Calculated properties

Within PBEsol on HSE06 geometries, interstitial H (charge +1; 0.9 Å into the amorphous Si3N4 from the interface; nearest its centre are H at 0.0 Å, N at 1.0 Å and N at 2.3 Å) in a stack of Si3N4/Si(001) (remark: atoms' shifts narrowly missed their lab check; one small model of the interface; a bond of the stack has broken) is found to have an initial-state contribution to the defect-induced Si 2p binding-energy shift of an atom 2.9 Å from the defect's center of 0.32 eV, an initial-state contribution to the defect-induced N 1s binding-energy shift of an atom 3.2 Å from the defect's center of 1.64 eV, an initial-state contribution to the defect-induced N 1s binding-energy shift of an atom 3.3 Å from the defect's center of 0.23 eV, an initial-state Si 2p BE shift due to the defect for the atom with the lower of 2 distinct values 3.3 Å from its center of 0.30 eV, a defect-induced initial-state Si 2p binding-energy shift for one atom 3.3 Å from the defect center (higher-valued of 2 site types at that distance) of 0.87 eV and an average initial-state Si 2p BE shift due to the defect for 2 atoms 3.4 Å from its center of 0.33 eV.
A Si vacancy (charge -2; 2.9 Å into the Si from the interface; nearest its centre are Si at 1.3 Å, Si at 2.1 Å and Si at 2.1 Å) in a stack of SiO2/Si(110) was studied in PBEsol on HSE06 geometries (remark: atoms' shifts narrowly missed their lab check; one small model of the interface), where its initial-state contribution to the defect-induced Si 2p binding-energy shift of an atom 1.3 Å from the defect's center equals 0.27 eV, its initial-state Si 2p BE shift due to the defect for the atom with the lower of 2 distinct values 2.1 Å from its center equals -0.92 eV, its defect-induced initial-state Si 2p binding-energy shift for one atom 2.1 Å from the defect center (higher-valued of 2 site types at that distance) equals -0.64 eV, its initial-state contribution to the defect-induced Si 2p binding-energy shift of an atom 2.2 Å from the defect's center equals -0.64 eV, its initial-state contribution to the defect-induced O 1s binding-energy shift of an atom 2.7 Å from the defect's center equals -0.41 eV and its initial-state contribution to the defect-induced Si 2p binding-energy shift of an atom 3.4 Å from the defect's center equals -0.57 eV.
Within PBEsol on HSE06 geometries, interstitial H (charge +1; 1.1 Å into the amorphous SiO2 from the interface at the Si face (0001) of 4H-SiC; nearest its centre are H at 0.0 Å, C at 1.1 Å and H at 1.8 Å) in a stack of SiO2 on the polar faces of 4H-SiC (remark: atoms' shifts narrowly missed their lab check; one small model of the interface) is found to have a defect-induced initial-state Si 2p binding-energy shift for one atom 3.5 Å from the defect center (higher-valued of 2 site types at that distance) of 0.35 eV and an initial-state contribution to the defect-induced Si 2p binding-energy shift of an atom 3.7 Å from the defect's center of 0.26 eV.
An O vacancy (charge 0; 2.1 Å into the amorphous SiO2 from the SiO2/HfO2 interface nearest the channel's upper face; nearest its centre are Si at 1.3 Å, Si at 1.3 Å and O at 2.2 Å) in a stack of HfO2/SiO2/Si(001) was studied in PBEsol on HSE06 geometries (remark: atoms' shifts narrowly missed their lab check; one small model of the interface), where its average initial-state Si 2p BE shift due to the defect for 2 atoms 1.3 Å from its center equals -0.17 eV, its initial-state contribution to the defect-induced O 1s binding-energy shift of an atom 2.2 Å from the defect's center equals 0.11 eV, its initial-state contribution to the defect-induced O 1s binding-energy shift of an atom 2.3 Å from the defect's center equals 0.06 eV, its initial-state contribution to the defect-induced O 1s binding-energy shift of an atom 2.4 Å from the defect's center equals 0.05 eV, its initial-state contribution to the defect-induced O 1s binding-energy shift of an atom 2.5 Å from the defect's center equals -0.05 eV and its initial-state contribution to the defect-induced O 1s binding-energy shift of an atom 2.6 Å from the defect's center equals 0.01 eV.